First-principles data

With HSE06 hybrid DFT, we obtain for a Nb atom occupying a Ta lattice site in Hf2Ta2CN3 [P-3m1, No. 164] (1 out of 8) a density of states within about 0.4 eV of the Fermi level of 0.248 states/eV per atom.
With DFT-LDA, we obtain for a neutral Al vacancy (site 1 of 4) in Al [P31m] (54-atom cell) a density of states within about 0.4 eV of the Fermi level of 0.443 states/eV per atom.
Calculations on a Si atom occupying a Ge lattice site in Y2Rh3Ge [R-3m, No. 166] (1 out of 4) with BEEF-vdW yield a density of states within about 0.4 eV of the Fermi level of 0.527 states/eV per atom.
With BEEF-vdW, we obtain for VRuTe3 [R-3, No. 148] a density of states within about 0.4 eV of the Fermi level of 0.779 states/eV per atom, a spin polarisation near the Fermi level of 39.93 % and a largest spin moment on one atom of 2.091 μB.
Calculations on a Cd atom occupying a Pd lattice site (site 3 of 3) in PtPd5GeSi2 [Amm2, No. 38] (1 out of 20) with GGA-PBEsol yield a density of states within about 0.4 eV of the Fermi level of 0.181 states/eV per atom.
With rMS-RPBEl, we obtain for HfPtNi4 [F-43m, No. 216] a density of states within about 0.4 eV of the Fermi level of 0.990 states/eV per atom.
With HISS, we obtain for a Cu atom occupying an Ag lattice site in Pt3Ag [P-6m2, No. 187] (1 out of 9) a density of states within about 0.4 eV of the Fermi level of 0.594 states/eV per atom.
Calculations on a Re atom occupying a Pd lattice site in L12 PdCu3 (1 out of 8) with DFT-LDA yield a density of states within about 0.4 eV of the Fermi level of 0.504 states/eV per atom.
Calculations on U2O2Cl5 [Cmmm, No. 65] with GGA-PBEsol (remark: doubtful) yield a density of states within about 0.4 eV of the Fermi level of 1.239 states/eV per atom and a spin polarisation near the Fermi level of 97.68 %.
With HSE06 hybrid DFT, we obtain for Fe2CoAl4 [I4/mmm, No. 139] (remark: doubtful: the average over energy may be far from the value at the Fermi level itself, and can even change the other way) a density of states within about 0.4 eV of the Fermi level of 0.280 states/eV per atom.
With AM05, we obtain for a Pt atom occupying a Co lattice site in SrCo2Al9 [P6/mmm, No. 191] (1 out of 4) a density of states within about 0.4 eV of the Fermi level of 0.232 states/eV per atom.
With HSE06+D3(BJ), we obtain for BiGaSnTe [R3m] a density of states within about 0.4 eV of the Fermi level of 0.048 states/eV per atom.
Calculations on a neutral H interstitial defect in Ti3NTe [Cmcm, No. 63] (periodic cell with 30 atoms) with r²SCAN+SOC yield a density of states within about 0.4 eV of the Fermi level of 0.649 states/eV per atom.
With r²SCAN+D3(BJ)-ATM, we obtain for AuCu3Al2 [C2/c, No. 15] a density of states within about 0.4 eV of the Fermi level of 0.205 states/eV per atom.
Calculations on a neutral Ga vacancy in TiNb2Ga4 [I4/mmm] (28-atom cell) with GGA-PBEsol yield a density of states within about 0.4 eV of the Fermi level of 0.539 states/eV per atom.
With AM05, we obtain for a vanadium atom occupying a Nb lattice site in L12 NbRu3 [Pm-3m, No. 221] (1 out of 8) a density of states within about 0.4 eV of the Fermi level of 1.109 states/eV per atom.